platinum palladium fluoride PtPdF8 [C2, monoclinic], (100) surface, d_slab = 6.7 Å by LDA (remark: doubtful: it includes the strain energy of another functional's geometry) -> surface energy σ 0.61 J/m^2
indium gallium aluminum arsenide InGa3Al2As6 [P3m1, trigonal], In_Al× defect (site 1 of 2), cell size N_atoms = 36 by PBE -> mean outward NN displacement Δr around the defect 0.139 angstrom, maximum change in position of a host atom 0.140 angstrom